Calculated properties

Compound	Symmetry	Case	Theory	Remark	Result
OH-functionalized 4H-SiC(0001) with one group per top-layer Si atom	-	band of the O-H stretch of hydrogen-bonded OH bonded to Si (7 modes per cell) at the reacting site before the step O-H* + Hf(NMe2)4 → O-Hf(NMe2)3* + HNMe2, in-plane cell area of 1.0 nm²	r²SCAN+rVV10	an idealized termination	harmonic wavenumber (intensity-weighted mean) 3645 cm-1; harmonic wavenumber with D in place of H 2653 cm-1
Fe	Im-3m	migration of the boron interstitial, FM, p_B2H6 = p_H2 = 1 bar, dilute approx., compound phases excluded	PBEsol + harmonic transition-state theory on rescaled RPBE geometries and vibrations	the same calculation in RPBE missed its lab check on diffusivities; beyond the dilute limit, so only a formal value	log10 of the permeability in atoms/(m s) (400 °C) 16.3; log10 of the permeability in atoms/(m s) (800 °C) 20.7
O vacancy near the SiO2 interface on the polar faces of 4H-SiC (model 3)	-	3.8 Å into the a-SiO2 from interface 1, (0001) Si face of 4H-SiC in contact with SiO2, bonded to 2 Si	HISS	one site in one model; includes a wider rearrangement of the stack; its rebonding leaves an atom further out short of a bond; not converged with the cell's size; the same calculation in HSE06 missed its lab check	transition level above valence band of 4H-SiC (+2/0) 1.52 eV
2L GaTe with GaSe-type layers in antiparallel orientation and AbbA CbbC registry	-	site order: bottom to top, uppercase = anion	rev-vdW-DF2	not checked against measurements; sensitive to the choice of valence shells	energy relative to AbbA BaaB stacking -5.81 meV per unit cell; interlayer spacing between the facing atomic planes 3.372 Å
Al	Fm-3m	Bi impurity	RPBE on r²SCAN geometries	the same calculation in r2SCAN missed its lab check on differences between solutes	equilibrium activation energy of diffusion by vacancies, from its most stable site 0.74 eV
Si- and Sn-codoped o-ZrO2 (Pca2₁), Si at 3.12% and Sn at 3.12% of the cation sublattice	-	stress-free, single Zr30SiSnO64 special quasirandom structure, lowest-barrier path found without constraints for polarization reversal in 32 formula units	HSE06 on r²SCAN+rVV10 geometries	not checked against measurements; the path passes a structure below both polar states	switching barrier 1.2 meV per formula unit
Zn(C2H5)(acac)/Pt(111) adsorption system	-	acac: acetylacetonate	rev-vdW-DF2	a bond is so stretched that an adsorbate may be little more than its pieces; a pose with a barely broken bond is lower; some starts fell apart, so it may be short-lived	zero-point energy change on adsorption -0.02 eV; net Bader charge on the adsorbate 0.38 e; work function change on adsorption (one adsorbate per 1.69 nm²) -1.04 eV; highest harmonic wavenumber of the adsorbate 3048 cm-1
amorphous Ga-Zn oxide (Ga:Zn = 2:1)	-	O atom (bonded to 2 Ga and 1 Zn at 1.82 to 2.01 Å) (the lower in coupling of 2 such), defect-free, quenched sample 7	LAK on r²SCAN geometries	such values missed their lab check; a learned potential made the glass	quadrupole coupling C_Q of ¹⁷O -3.53 MHz
amorphous indium-gallium oxide (3:1 In:Ga)	-	O atom (bonded to 3 In and 1 Ga; 3.27 Å from the defect) at an O vacancy holding two H (charge 0; as two H on metals; the missing O was bonded to 3 In and 1 Ga; nearest metals Ga at 2.1 Å, In at 2.2 Å, In at 2.2 Å, In at 2.3 Å and In at 3.6 Å)	HSE06 on r²SCAN geometries	such values missed their lab check; a learned potential made the glass	quadrupole coupling C_Q of ¹⁷O -2.60 MHz
oxygen-assisted abstraction Ru(CH2CHCHCH2)(CO)3* + O* → Ru(CH2CHCHCH2)(CO)2* + CO2* on Ru(0001) precovered with 10.1 O per nm²	-	in-plane cell area 1.59 nm²	r²SCAN+rVV10//rev-vdW-DF2	the same calculation in rev-vdW-DF2 missed its lab check on clean surfaces' barriers; a ligand is bound by another atom than usual; the barrier may be too high, as the path starts above the reactants' lowest state; the barrier may be too low, as DFT didn't follow the whole path; a lower path may have been missed	activation barrier from the separately adsorbed reactants 2.33 eV
bare GaN(10-10)	-	C atom (bonded to 3 H and C; one of 2 alike) of intact adsorbed iPrOH, coverage 1.01 per nm²	PBEsol ΔSCF on r²SCAN+rVV10 geometries	its lab check passed, but had no case like this; at best metastable, as a reacted form is lower	core-level C 1s binding energy (from the vacuum level of the adsorbate-free surface, calibrated to one measured line) 289.96 eV
Si0.5Ge0.5(100) with Si–OH and Ge–H on every dimer, alternating sides along the dimer row	-	surface Ge atom (bonded to H and 3 Ge; 2.8 Å below the adsorbate-free surface's top heavy atom) beside reacted F2 (split into 2 × F (on Si)), θ = 0.82 nm⁻²	r²SCAN+rVV10	one random arrangement of the alloy; other products may be lower	bond length Ge-H 1.52 Å; shortest bond length Ge-Ge 2.41 Å; longest bond length Ge-Ge 2.42 Å
Ir	Fm-3m	randomly distributed substitutional Rh on Ir sites, N_defects/N_sites = 5.8/100	PBEsol	-	typical distance from Rh to the nearest Rh 3.45 Å; typical distance from Rh to the nearest Ir 2.70 Å; typical distance from Ir to the nearest Ir 2.70 Å
a-ZrO2/a-Al2O3 stack	-	Zr atom (bonded to 7 O at 2.21 to 2.67 Å and 1 Zr at 3.68 Å; 2.0 Å from the defect's centre; 2.4 Å into the amorphous ZrO2 from the interface) at an O vacancy (charge -2; 4.2 Å into the amorphous ZrO2 from the interface) in a stack	HSE06 ΔSCF	atoms' shifts narrowly missed their lab check; one small model of the interface	core-level Zr 3d binding-energy shift (relative to the same atom without the defect) -2.78 eV
interstitial H in amorphous In-Ga-Zn oxide (In:Ga:Zn = 2:1:2)	-	161-atom sample no. 6	HISS + transition-state theory with r²SCAN prefactors	a learned potential made the glass; the activation energy is too high, to judge by measurements	log10 of the defect's diffusivity in cm²/s (charge +1, at 100 °C) -19.8; log10 of the defect's diffusivity in cm²/s (charge +1, at 200 °C) -16.0; log10 of the defect's diffusivity in cm²/s (charge +1, at 300 °C) -13.5; log10 of the defect's diffusivity in cm²/s (charge +1, at 400 °C) -11.8
osmium silicide OsSi	Pm-3m	isolated 0.21 nm thick (110) slab, 1 monolayer, 300 K, transport along [1-10]	RPBE on rescaled r²SCAN geometries	not checked against measurements	ballistic conductance per width (Fermi level shifted by -0.2 eV) 4.45 G₀/nm; ballistic conductance per width (Fermi level shifted by -0.1 eV) 4.24 G₀/nm; ballistic conductance per width (Fermi level shifted by +0.1 eV) 3.75 G₀/nm; ballistic conductance per width (Fermi level shifted by +0.2 eV) 3.63 G₀/nm
titanium silicide TiSi2	Fddd	isolated 0.62 nm thick (010) slab, a the smallest lattice constant and c the largest, thickness 9 atomic layers, Si outermost on each face with the cut 0.72 Å above the next Ti layer, ordered one-sided adsorption of 4.9 O atoms per square nanometer on top, conduction parallel to [100] at 300 K	r2SCAN	not checked against measurements; very sensitive to the Fermi level	ballistic conductance per width (Fermi level shifted by -0.2 eV) 2.31 G₀/nm; ballistic conductance per width (Fermi level shifted by -0.1 eV) 1.50 G₀/nm; ballistic conductance per width (Fermi level shifted by +0.1 eV) 2.74 G₀/nm; ballistic conductance per width (Fermi level shifted by +0.2 eV) 3.10 G₀/nm
an O vacancy with added H near the interface of SiO2 on Si(001)	-	5.3 Å into the amorphous SiO2 from interface 1	HSE06	one site in one model; shallow levels aren't counted	stable charge with the Fermi level at the VBM of Si 1 e; stable charge with the Fermi level at the CBM of Si 0.00 e
GaAlSb2	P-4m2	Mo on Al's site, an ordered alloy	r²SCAN+rVV10	-	Bader charge of the Mo atom (defect charge +1) 0.59 e; Bader charge of the Mo atom (defect charge -1) 0.40 e
zinc-blende CdTe	F-43m	In on Cd's site next to P on Te's site, charge 0, C3v symmetry, local vibrational mode: the 2nd highest of 2, 2-fold degenerate	r2SCAN	-	harmonic wavenumber 289 cm-1; harmonic wavenumber (64-site cell, one k-point) 290 cm-1
alpha-Al2O3	R-3c	Zn on Al's site next to Zn on Al's site, in its lowest form at each charge	HSE06	the spin is unsure; its two charges lie on unlike sites or axes; not checked against measurements	transition level above valence band (+1/0) 0.56 eV; pressure coefficient of the transition level's height above the valence band (+1/0) 8 meV/GPa; pressure coefficient of the transition level's depth below the conduction band (+1/0) 44 meV/GPa
amorphous In-Ga-Zn oxide (In:Ga:Zn = 1:3:6)	-	O atom (bonded to 1 In and 2 Zn; 2.84 Å from the defect) at an O vacancy holding one H (charge -1; as H on metal; the missing O was bonded to 4 Zn; nearest metals Zn at 1.6 Å, Zn at 1.8 Å, Zn at 1.8 Å, Zn at 2.3 Å and Zn at 3.1 Å)	LAK on r²SCAN geometries	such values missed their lab check; a learned potential made the glass; metals trap two of the electrons, and in HSE06 such forms are almost never as stable as charge +1	quadrupole coupling C_Q of ¹⁷O 4.64 MHz
monoclinic HfO2	P21/c	Ba on Hf's site next to interstitial H, charge 0, spin 1/2, about C1 symmetry	PBEsol on HSE06 geometries	this charge is never the stable one	net spin on all the Ba atoms 0.03 electrons; net spin on all the H atoms 0.00 electrons; net spin on all the Hf atoms -0.01 electrons; net spin on all the O atoms 0.98 electrons
B diffusion along the coherent interface of Rh(111) with Ru(0001)	-	matched at 1:1 surface cells, rotated by 0°, Ru strained by -0.6% and -0.6%	RPBE	the same calculation in r2SCAN missed its lab check; an idealized interface	segregation energy from its most stable site in bulk Rh (negative if bound) -0.08 eV